Calculated properties

When an O atom (bonded to 1 Ga and 2 Zn; 2.81 Å from the defect) at an O vacancy holding two H (charge +2; as one H on metal and a hydroxyl; the missing O was bonded to 3 Ga; nearest metals Ga at 1.6 Å, Ga at 2.1 Å, Ga at 2.7 Å, Ga at 2.9 Å and In at 3.4 Å) in amorphous InGaZnO4 generated with a cooling rate of 3 K/ps is calculated with LAK on r2SCAN geometries (remark: such values missed their lab check; a learned potential made the glass; includes a lasting rearrangement of the glass), the ¹⁷O C_Q is 2.77 MHz.